Computed values

Within DD-RSH-CAM, Rb2SeBr4 (I4/mmm) (+1% biaxial strain in the (110) plane) is found to have a theoretical direct gap Eg,dir of 4.457 eV.
Within BEEF-vdW, LiReCl6 (lithium rhenium chloride) (C2/m) is found to have a ΔHf of -1.00 eV per atom.
LaPdGe2Si (I4mm) (+1% (100) biaxial strain) was studied in PBEsol (remark: doubtful), where its strain energy Es equals 1.109 meV/atom.
V4GaGe (vanadium gallium germanide) (P4/mmm) (-1% (001) biaxial strain) was studied in AM05, where its near-Fermi-level density of states (DOS, window half-width ≈ 0.2 eV) equals 0.745 states/eV per atom, its strain energy Es equals 2.972 meV/atom and its average in-plane stress (tensile positive) equals -3.531 GPa.
LuAlTa2O8 (Imm2) was studied in r2SCAN+D3(BJ), where its mean atomic volume equals 11.5 Å³/atom.
Sc2ZrN2 (R-3m) was studied in MS0, where its near-Fermi-level density of states (DOS, window half-width ≈ 0.2 eV) equals 0.426 states/eV per atom.
Within r2SCAN, TaAu intermetallic (Cmme) (at p = 10 GPa) is found to have a lowest optical phonon frequency at Γ (imaginary shown as negative) of 49.65 cm-1.
Within HSE06+D3(BJ), HfZrS2Se2 (P2/m) is found to have a theoretical Eg of 0.88 eV.
Within AM05, RbNa2As (Fm-3m) is found to have a hole effective mass mh* harmonically averaged over directions of 0.147 m_0, an isotropic shear modulus μ (Hill approximation) of 9.36 GPa, a polycrystalline Young's modulus (Hill) of 24.26 GPa, a second-order elastic constant C11 of 36.40 GPa and a second-order elastic constant C12 of 11.64 GPa.
rhombohedral BiAlO3 (R3c) was studied in r2SCAN, where its mean atomic volume equals 11.1 Å³/atom.
NaBaAs (sodium barium arsenide) (P-6m2) was studied in LDA, where its ΔHf equals -0.75 eV per atom.
Within rSCAN, RhCu7 (Fm-3m) is found to have a near-Fermi-level density of states (DOS, window half-width ≈ 0.2 eV) of 0.435 states/eV per atom.
Within PET-OMat-S (machine-learned potential), LaLuH4 (lanthanum lutetium hydride) (P4/mmm) (1:1 superlattice) is found to have a bulk modulus B0 of 76 GPa.
Within r2SCAN-L, Zr6WPt intermetallic (I4/mmm) (lattice fixed to that of Nb6WPt) is found to have a near-Fermi-level density of states (DOS, window half-width ≈ 0.2 eV) of 1.093 states/eV per atom.
Within PET-MAD-S 1.6+D3(BJ) (machine-learned potential), Te2O3F2 (P-1) (+2% biaxial strain in the (001) plane, other dimensions held) (remark: without LO-TO splitting) is found to have a maximum zone-center phonon frequency (no LO-TO splitting) of 735 cm-1.
Within SG4, TaNbWMo3 (Pm) is found to have a mean atomic volume of 16.1 Å³/atom.
Within r2SCAN, Na2Be2AsP (Imma) is found to have a crystallographic density Dx of 2.853 g/cm³, an average nearest-neighbor distance ⟨dNN⟩ of 2.485 Å, a unit-cell parameter a of 5.403 Å, a b of 5.415 Å, a unit-cell parameter c of 13.52 Å and an average nearest-neighbor distance around P (CN = 4) of 2.251 Å.
In2Sb2S3Te3 (R-3m) was studied in r2SCAN+D3(BJ) (remark: doubtful), where its near-Fermi-level density of states (DOS, window half-width ≈ 0.2 eV) equals 0.221 states/eV per atom.
ordered W0.75Mo0.25Ta2 (Immm) (at p = 4 GPa) was studied in r2SCAN+SOC, where its near-Fermi-level density of states (DOS, window half-width ≈ 0.4 eV) equals 0.921 states/eV per atom.
Within HSE06, Ca2ScBiO6 (R-3) is found to have an electron effective mass m* of 0.73 m_0.
Cs4Cd2SnSi (cesium cadmium tin silicide) (Amm2) was studied in LC-ωPBE+SOC, where its lowest optical phonon frequency at Γ (imaginary shown as negative) equals 32.99 cm-1.
Within PBEsol, Mg2HfS3O (Cm) (remark: doubtful) is found to have an electron effective mass m* of 1.33 m_0.
CdZn5S4Te2 (P3m1) was studied in Stillinger-Weber (force field), where its second-order elastic constant C44 equals 28.04 GPa, its Poisson's ratio (Hill) equals 0.332, its speed of sound (longitudinal, polycrystalline) equals 5.463 km/s, its polycrystalline transverse sound velocity equals 2.742 km/s and its θD from the mean sound velocity equals 319.4 K.
Within MS-B86bl, Ta2HfSi6 (tantalum hafnium silicide) (C222) is found to have a theoretical Eg of 0.00 eV.
Ni5Tl intermetallic (Cmmm) was studied in HISS (remark: doubtful: the cell isn't fully relaxed), where its net magnetization equals 0.80 μB per atom.
Ca2PdPtGa4Sn2 (Amm2) was studied in r2SCAN, where its mean atomic volume equals 21.2 Å³/atom.
Within PBEsol, C5Si3 (Cm) is found to have a mean atomic volume of 9.1 Å³/atom.
ordered Zr0.25Ti0.75Zn (P4mm) was studied in PET-MAD-S 1.6 (machine-learned potential), where its isotropic shear modulus μ (Hill approximation) equals 48.34 GPa, its polycrystalline Young's modulus (Hill) equals 123.3 GPa, its second-order elastic constant C11 equals 142.5 GPa, its second-order elastic constant C12 equals 52.61 GPa, its second-order elastic constant C13 equals 75.23 GPa and its second-order elastic constant C33 equals 132.8 GPa.
ordered GaP0.6Sb0.4 (I-4m2) was studied in r2SCAN+D4, where its theoretical direct gap Eg,dir equals 0.764 eV.
La4Ga2N (lanthanum gallium nitride) (I4/mmm) was studied in LDA, where its mean atomic volume equals 26.6 Å³/atom.
Zr2NbIr2 intermetallic (Immm) was studied in PBEsol (remark: doubtful: the average over energy may be far from the value at the Fermi level itself, and can even change the other way), where its near-Fermi-level density of states (DOS, window half-width ≈ 0.2 eV) equals 0.904 states/eV per atom.
CdIn2GeAs4 (I-42m) was studied in SG4, where its second-order elastic constant C44 equals 35.02 GPa, its Poisson's ratio (Hill) equals 0.307, its speed of sound (longitudinal, polycrystalline) equals 4.084 km/s, its polycrystalline transverse sound velocity equals 2.156 km/s and its θD from the mean sound velocity equals 240.6 K.